Calculated properties

At the HSE06+D3 level, AlPSeS3 (P-4) shows a calculated smallest direct gap of 2.76 eV and a density of 2.93 g/cm³.
At the r2SCAN+rVV10 level, CoBi3 (P21/c) shows a maximum local magnetic moment of 0.61 Bohr magnetons, a saturation magnetization of 0.00 T, a Fermi-level spin polarization magnitude of 0.00 % and an E(lowest non-FM order) − E(FM) of -5 meV per magnetic atom.
At the r2SCAN+rVV10 level, the (110) surface of BaO2 (Pa-3) shows a surface energy of 0.3 J/m².
According to GW (G0W0 from r2SCAN), zinc selenite (Pnma) (start: r²SCAN) has a calculated E_gap of 5.9 eV.
At the r2SCAN level, Ru10Ir17 (F-43m) shows a formation enthalpy of 0.0 eV per atom.
At the r2SCAN+U level, barium chromate(VI) (Pnma) shows a density of 4.55 g/cm³ and an energy above the lowest-energy combination of other phases of -171 meV/atom. When it is measured, the density is 4.498 g/cm³ (orthorhombic, barite type).
According to r2SCAN, Zr5W2Ge2C6 (P63/mmc) has a magnetization M of 0.0 μB per atom.
At the r2SCAN+rVV10 level, the (001) surface of Ba2ZnAs2S6 (P21) (against: CdTe) shows a semi-local DFT ionization potential (IP) of 6.05 eV and a semilocal electron affinity χ = E_vac − EC of 4.02 eV.
At the r2SCAN+rVV10 level, Cs6NaPb5Br18 (P-1) shows a K0 of 20 GPa.
At the r2SCAN+rVV10 level, CrC16S7F48 (P1) shows a density of 2.45 g/cm³, an energy above the lowest-energy combination of other phases of 568 meV/atom and a crystal binding energy relative to isolated atoms of 3.85 eV per atom.
According to r2SCAN, Tl2HfO3 (Cmcm) has a V/N of 19 Å^3/atom.
According to r2SCAN, Co2Rh (I4/mmm) has a K0 of 217 GPa.